We ran r2SCAN on a Zn atom (bonded to 5 O; 3.63 Å from the defect) at an O vacancy (charge +2; the missing O was bonded to 1 In, 1 Ga and 2 Zn; nearest metals Zn at 2.1 Å, Zn at 2.1 Å, In at 2.4 Å, Ga at 2.6 Å and In at 3.0 Å) in amorphous In-Ga-Zn oxide (In:Ga:Zn = 2:1:3) (remark: such values missed their lab check; a learned potential made the glass) and found that its C_Q (e²qQ/h) of ⁶⁷Zn is 14.1 MHz and its EFG tensor asymmetry is 0.20.
When a Zn atom (bonded to 4 O at 1.92 to 2.02 Å) in amorphous InGaZnO$_{4}$ quenched at 270 K/ps (defect-free, quenched sample 8) is calculated with r2SCAN with semicore states (remark: such values missed their lab check; a learned potential made the glass), the C_Q (e²qQ/h) of ⁶⁷Zn is 17.0 MHz.
We ran r2SCAN on a Zn atom (bonded to 4 O; 3.17 Å from the defect) at interstitial H (charge -1; as H on metal; nearest metals Zn at 1.6 Å, Zn at 1.6 Å, In at 2.7 Å, Zn at 3.1 Å and Zn at 3.2 Å) in non-crystalline In–Ga–Zn oxide with [In]:[Ga]:[Zn] = 1:3:6 (remark: such values missed their lab check; a learned potential made the glass; usually not the lowest form at this charge; includes a lasting rearrangement of the glass) and found that its C_Q (e²qQ/h) of ⁶⁷Zn is 19.1 MHz and its EFG tensor asymmetry is 0.41.
We ran r2SCAN on a Zn atom (bonded to 5 O; to 4 O without the defect; 3.47 Å from the defect) at interstitial H (charge -1; as a hydroxyl; nearest metals Ga at 2.3 Å, Zn at 2.4 Å, Ga at 2.7 Å, Ga at 2.8 Å and Zn at 2.9 Å) in amorphous gallium zinc oxide with an atomic Ga:Zn ratio of 1:2 (remark: such values missed their lab check; a learned potential made the glass; metals trap two of the electrons, and in HSE06 such forms are almost never as stable as charge +1) and found that its C_Q (e²qQ/h) of ⁶⁷Zn is -17.0 MHz and its EFG tensor asymmetry is 0.70.
We ran LAK on r2SCAN geometries on a Zn atom (bonded to 4 O; 3.06 Å from the defect) at interstitial H (charge -1; as a hydroxyl; nearest metals Zn at 2.3 Å, Zn at 2.4 Å, In at 2.5 Å, Zn at 2.8 Å and Zn at 3.1 Å) in non-crystalline In–Ga–Zn oxide with [In]:[Ga]:[Zn] = 1:1:2 (remark: such values missed their lab check; a learned potential made the glass; metals trap two of the electrons, and in HSE06 such forms are almost never as stable as charge +1; the sign means little, as η is near 1) and found that its C_Q (e²qQ/h) of ⁶⁷Zn is 28.0 MHz.
When a Zn atom (bonded to 4 O; 3.32 Å from the defect) at an O vacancy (charge +2; the missing O was bonded to 1 In, 1 Ga and 1 Zn; nearest metals Zn at 2.2 Å, In at 2.2 Å, Ga at 2.3 Å, Zn at 3.3 Å and In at 3.4 Å) in non-crystalline In–Ga–Zn oxide with [In]:[Ga]:[Zn] = 4:2:3 is calculated with HSE06 on r2SCAN geometries (remark: such values missed their lab check; a learned potential made the glass; the sign means little, as η is near 1), the C_Q (e²qQ/h) of ⁶⁷Zn is -21.4 MHz.
When a Zn atom (bonded to 4 O; 3.56 Å from the defect) at an O vacancy holding two H (charge +2; as one H on metal and a hydroxyl; the missing O was bonded to 3 In and 1 Zn; nearest metals Zn at 2.1 Å, In at 2.1 Å, In at 2.2 Å, In at 2.7 Å and Zn at 2.8 Å) in amorphous indium zinc oxide with an atomic In:Zn ratio of 1:3 is calculated with LAK on r2SCAN geometries (remark: such values missed their lab check; a learned potential made the glass), the C_Q (e²qQ/h) of ⁶⁷Zn is 20.8 MHz.
We ran LAK on r2SCAN geometries on a Zn atom (with a share of the trapped electrons; neighbours O at 1.97, 2.02 and 2.19 Å; nearest metal Ga at 2.55 Å; 1.58 Å from the defect) at an O vacancy (charge 0; the missing O was bonded to 1 In, 1 Ga and 1 Zn; nearest metals Ga at 1.5 Å, Zn at 1.6 Å, In at 2.2 Å, Zn at 3.3 Å and Zn at 3.4 Å) in non-crystalline In–Ga–Zn oxide with [In]:[Ga]:[Zn] = 2:1:2 (remark: such values missed their lab check; a learned potential made the glass) and found that its C_Q (e²qQ/h) of ⁶⁷Zn is 20.7 MHz and its EFG tensor asymmetry is 0.56.
We ran r2SCAN on a Zn atom (bonded to 4 O; 3.42 Å from the defect) at interstitial H (charge +1; as a hydroxyl; nearest metals Ga at 2.5 Å, Zn at 2.6 Å, In at 2.7 Å, Zn at 2.8 Å and In at 3.0 Å) in non-crystalline In–Ga–Zn oxide with [In]:[Ga]:[Zn] = 2:1:1 (remark: such values missed their lab check; a learned potential made the glass; includes a lasting rearrangement of the glass; the sign means little, as η is near 1) and found that its C_Q (e²qQ/h) of ⁶⁷Zn is 26.8 MHz and its EFG tensor asymmetry is 0.97.
When a Zn atom (bonded to 4 O; 3.46 Å from the defect) at interstitial H (charge -1; as H on metal; nearest metals Zn at 1.7 Å, Ga at 1.7 Å, Ga at 3.1 Å, Ga at 3.4 Å and Zn at 3.5 Å) in non-crystalline In–Ga–Zn oxide with [In]:[Ga]:[Zn] = 2:2:1 is calculated with HSE06 on r2SCAN geometries (remark: such values missed their lab check; a learned potential made the glass; usually not the lowest form at this charge), the C_Q (e²qQ/h) of ⁶⁷Zn is 32.1 MHz.
We ran LAK on r2SCAN geometries on a Zn atom (bonded to 4 O; 3.30 Å from the defect) at an O vacancy holding one H (charge +1; as H on metal; the missing O was bonded to 3 In and 1 Zn; nearest metals Zn at 2.0 Å, In at 2.2 Å, In at 2.5 Å, In at 2.5 Å and In at 3.6 Å) in non-crystalline In–Ga–Zn oxide with [In]:[Ga]:[Zn] = 3:1:2 (remark: such values missed their lab check; a learned potential made the glass) and found that its C_Q (e²qQ/h) of ⁶⁷Zn is 19.5 MHz.
When a Zn atom (bonded to 4 O; 2.61 Å from the defect) at interstitial H (charge +1; as a hydroxyl; nearest metals Ga at 2.5 Å, Zn at 2.6 Å, Zn at 2.6 Å, Zn at 2.7 Å and Zn at 2.7 Å) in non-crystalline In–Ga–Zn oxide with [In]:[Ga]:[Zn] = 1:3:2 is calculated with LAK on r2SCAN geometries (remark: such values missed their lab check; a learned potential made the glass), the C_Q (e²qQ/h) of ⁶⁷Zn is -12.0 MHz.
We ran HSE06 on r2SCAN geometries on a Zn atom (bonded to 4 O; 3.36 Å from the defect) at interstitial H (charge -1; as a hydroxyl; nearest metals Zn at 2.3 Å, Zn at 2.4 Å, Ga at 2.5 Å, Zn at 2.5 Å and Zn at 2.6 Å) in amorphous gallium zinc oxide with an atomic Ga:Zn ratio of 1:5 (remark: such values missed their lab check; a learned potential made the glass; it may ionize in a larger cell; metals trap two of the electrons, and in HSE06 such forms are almost never as stable as charge +1; includes a lasting rearrangement of the glass) and found that its C_Q (e²qQ/h) of ⁶⁷Zn is 30.8 MHz.
We ran r2SCAN on a Zn atom (bonded to 4 O; 2.55 Å from the defect) at interstitial H (charge +1; as a hydroxyl; nearest metals Zn at 2.3 Å, Ga at 2.5 Å, Zn at 2.5 Å, In at 2.6 Å and Zn at 2.9 Å) in non-crystalline In–Ga–Zn oxide with [In]:[Ga]:[Zn] = 1:1:4 (remark: such values missed their lab check; a learned potential made the glass; includes a lasting rearrangement of the glass) and found that its C_Q (e²qQ/h) of ⁶⁷Zn is 23.0 MHz and its EFG tensor asymmetry is 0.77.